Simulation summary

## α-quartz SiO2 (P3221), Zr on Si's site next to interstitial O, net spin 1 μB at charge +1 and 0 μB at charge 0
r²SCAN results
remark: it has rearranged away from the named sites; such energies were too low in their lab check
vertical emission energy for radiative capture of an electron by the defect in charge state +1: 3.07 eV
vertical photoionization energy for hole emission from charge state +1: 3.54 eV

## baddeleyite (zirconium oxide), substitutional C impurity at the O site (CO), on the O site with 3 Zr neighbours at a mean 2.09 Å, net spin 1 μB at charge +1 and 0 μB at charge 0, in a metastable form at charge 0
HISS results
remark: one charge is never the lowest (negative U); the host also self-traps holes; such values missed their lab check
vertical emission energy for radiative hole capture at charge state 0: 3.01 eV
vertical photoionization energy for hole emission from charge state +1: 5.25 eV

## monoclinic gallia, N-H pair (N_O–Hᵢ), on the O site with 3 Ga neighbours at a mean 1.91 Å, net spin 1 μB at charge +3 and 0 μB at charge +2, in a metastable form at charge +2
DD-r2SCAN results
remark: the pair isn't bound at some charges; the host also self-traps holes; such values missed their lab check
vertical emission energy for radiative hole capture at charge state +2: 0.75 eV
vertical photoionization energy for hole emission from charge state +3: 4.25 eV

## monoclinic HfO2 (P21/c), Sn on Hf's site next to interstitial H, net spin 1 μB at charge 0 and 0 μB at charge -1, in a metastable form at charge 0
r²SCAN results
remark: one charge is never the lowest (negative U); it has rearranged away from the named sites; such energies were too low in their lab check
vertical emission energy for radiative capture of an electron by the defect in charge state 0: 0.86 eV
vertical optical transition energy for electron ionization at q = -1: 4.10 eV

## 4H-SiC (P63mc), Si on C's site next to interstitial F, on the quasi-cubic site of C, net spin 1 μB at charge +2 and 0 μB at charge +1, in a metastable form at charge +2
DD-r2SCAN results
remark: one charge is never the lowest (negative U); such values missed their lab check
vertical emission energy for radiative capture of an electron by the defect in charge state +2: 2.86 eV
vertical photoionization energy for hole emission from charge state +2: 0.64 eV

## elemental silicon (Si), Bi-Ni pair (Bi_Si–Niᵢ), net spin 0 μB at charge +1 and 1 μB at charge 0
r²SCAN results
remark: the pair isn't bound at some charges; depends on the cell's size; such energies were too low in their lab check
vertical emission energy for radiative capture of an electron by the defect in charge state +1: 0.07 eV
vertical optical transition energy for electron ionization at q = 0: 0.10 eV
vertical emission energy for radiative hole capture at charge state 0: 0.67 eV
vertical photoionization energy for hole emission from charge state +1: 0.71 eV

## corundum (aluminium oxide), substitutional Mn impurity at the Al site (MnAl), net spin 3 μB at charge +1 and 4 μB at charge 0
r²SCAN results
remark: a lower electronic state was found; such energies were too low in their lab check
vertical emission energy for radiative capture of an electron by the defect in charge state +1: 3.23 eV
vertical optical transition energy for electron ionization at q = 0: 5.97 eV
vertical emission energy for radiative hole capture at charge state 0: 1.18 eV
vertical photoionization energy for hole emission from charge state +1: 3.92 eV

## cubic Y2O3 (Ia-3), Hf on Y's site, on the Y site with 6 O neighbours at a mean 2.28 Å, net spin 0 μB at charge +1 and 1 μB at charge 0, in a metastable form at charge +1
HISS results
remark: the host also self-traps holes; such values missed their lab check
vertical emission energy for radiative hole capture at charge state 0: 4.45 eV

## cubic carbon (C) (No. 227), In on a lattice site (InC), net spin 2 μB at charge +1 and 1 μB at charge 0
DD-r2SCAN results
remark: such values missed their lab check
vertical emission energy for radiative capture of an electron by the defect in charge state +1: 4.51 eV
vertical optical transition energy for electron ionization at q = 0: 4.90 eV
vertical emission energy for radiative hole capture at charge state 0: 0.69 eV
vertical photoionization energy for hole emission from charge state +1: 1.07 eV

## rutile TiO2 (P42/mnm), Re on Ti's site, net spin 2 μB at charge +1 and 3 μB at charge 0, in a metastable form at charge +1
DD-r2SCAN results
remark: depends on the cell's size; the host also self-traps holes; such values missed their lab check
vertical emission energy for radiative hole capture at charge state 0: 1.50 eV
vertical photoionization energy for hole emission from charge state +1: 3.09 eV